Crystal	Symmetry	Case	Method	net spin moment [μB/atom]
Li3Cr3VO8	C2/m	-	PBE+U	0.13
Li4CuCoO4	P2/m	+1% biaxial strain parallel to (001), zero out-of-plane strain	PBE	0.20